- SnSSe, sheet, ε$_{biax}$ = +1% in plane: PBEsol (remark: doubtful) VBM depth below vacuum 6.41 eV
- magnesium dichloride, sheet: r2SCAN+rVV10 VBM depth below vacuum 8.64 eV
- ordered Zr$_{0.5}$Ti$_{0.5}$PCl, sheet: LDA (remark: doubtful) VBM depth below vacuum 6.58 eV
- BiSbTe$_{3}$, sheet, ε$_{biax}$ = +3% in plane: PBE VBM depth below vacuum 5.34 eV
- Zr$_{2}$SnPtSe$_{8}$, sheet: rSCAN VBM depth below vacuum 5.97 eV
- PdTa$_{2}$S$_{5}$, sheet, constrained to the PdTa$_{2}$Se$_{5}$ lattice: r2SCAN VBM depth below vacuum 5.94 eV
- Mo2SSe3, sheet, +4% uniaxial strain along a shortest lattice vector: HSE06 (remark: doubtful) VBM depth below vacuum 5.79 eV
- ordered GaTe$_{0.5}$Se$_{0.25}$S$_{0.25}$, sheet, ε$_{biax}$ = -1.2% in plane: SCAN (remark: doubtful) VBM depth below vacuum 5.45 eV
- AgP2BiSe6, sheet: PW91 (remark: doubtful) VBM depth below vacuum 5.77 eV
- As$_{2}$SeS$_{2}$, sheet, ε$_{biax}$ = +1% in plane: HSE06 VBM depth below vacuum 6.40 eV
- VReS4, sheet, on the lattice of MoReS4: PBEsol VBM depth below vacuum 5.66 eV
- As, sheet: LDA VBM depth below vacuum 3.85 eV
- MgBi2Se4, sheet, on the lattice of MgIn2Se4: WC VBM depth below vacuum 4.93 eV
- Ge$_{2}$PBr, sheet, ε$_{biax}$ = +1.2% in plane: PBE VBM depth below vacuum 5.48 eV
- tungsten telluride, sheet: revPBE VBM depth below vacuum 4.60 eV
- In3Se2S, sheet, +1.5% biaxial strain in its plane: r2SCAN (remark: doubtful) VBM depth below vacuum 6.29 eV
- ordered Bi$_{2}$S$_{1.5}$Te$_{1.5}$, sheet: HSE06 VBM depth below vacuum 5.79 eV
- MoSeTe, sheet, +1.5% biaxial strain in its plane: LDA (remark: doubtful) VBM depth below vacuum 5.82 eV
- BiSbSe$_{3}$, sheet, ε$_{biax}$ = +1.2% in plane: PBE VBM depth below vacuum 5.80 eV
- boron nitride, sheet, -1.2% uniaxial strain along the shortest lattice vector: HSEsol VBM depth below vacuum 6.67 eV
- ordered AsBrCl$_{0.5}$I$_{1.5}$, sheet: PBEsol+D3 (remark: doubtful) VBM depth below vacuum 6.10 eV
- WMoO4, sheet: PBEsol VBM depth below vacuum 6.54 eV
- SrBi$_{2}$O$_{4}$, sheet, ε$_{biax}$ = +1.5% in plane: PBE VBM depth below vacuum 4.73 eV
- ZrAsBr, sheet, +1.2% uniaxial strain in its plane, at right angles to a shortest lattice vector: PW91 (remark: doubtful) VBM depth below vacuum 5.26 eV